Simulation summary

Si(111), with one H on each top Si atom, etch step (*Si)GeH2F + HCl(g) → *SiH + GeH2ClF(g) (HCl breaking the last Ge-Si back bond), 1.15 nm² cell by HSE06-D3(BJ)//r2SCAN+rVV10 with a ωB97M-V cluster correction (remark: r2SCAN+rVV10 missed its lab check on barriers) => activation barrier (from the adsorbed state) 1.78 eV, transition-state energy (relative to the separated reactants) 1.47 eV, reverse barrier (from the adsorbed products) 1.92 eV
α-quartz SiO2(0001) with 9.7 F per nm², etch step (*O)2SiF2 + HCl(g) → (*O)SiClF2 + *OH (HCl breaking the Si-O back bond), 1.44 nm² cell by HSE06-D3(BJ)//r2SCAN+rVV10 with a ωB97M-V cluster correction (remark: r2SCAN+rVV10 missed its lab check on barriers) => activation barrier (from the adsorbed state) 1.59 eV, transition-state energy (relative to the separated reactants) 1.39 eV, reverse barrier 0.78 eV, overall barrier (largest rise from any state to a later one) 1.59 eV